When GeSi5 [P3m1] is calculated with PBEsol, the a is 3.868 angstrom, the unit-cell edge length c is 9.471 angstrom, the density is 2.883 g/cm3 and the mean distance to the closest neighbouring atom is 2.358 angstrom.
When B1 caesium bromide is calculated with PBEsol, the a is 7.201 angstrom, the density is 3.785 g/cm3, the mean distance to the closest neighbouring atom is 3.601 angstrom and the mean nearest-neighbour (NN) distance of cesium for a coordination number of 6 is 3.601 angstrom. In experiments on it, a = 7.23 Å (β, rock-salt). In experiments on CsBr (Pm-3m), the density is 4.44 g/cm³ (Tl-activated scintillator).
When chalcopyrite silver aluminum ditelluride (4 GPa) is calculated with r2SCAN, the a is 6.230 angstrom, the unit-cell edge length c is 11.78 angstrom, the density is 5.666 g/cm3, the mean distance to the closest neighbouring atom is 2.616 angstrom, the minimum first-shell distance around Ag is 2.722 angstrom and the distance from silver to the furthest atom in its first coordination sphere is 2.722 angstrom. Experimentally, AgAlTe2 (chalcopyrite, I-42d) at ambient pressure has a = 6.29, c = 11.83 Å.
When TiCoNiAl [Pmmm] is calculated with r2SCAN, the a is 2.847 angstrom, the cell parameter along the b axis is 4.092 angstrom, the unit-cell edge length c is 4.221 angstrom, the density is 6.500 g/cm3 and the mean distance to the closest neighbouring atom is 2.493 angstrom.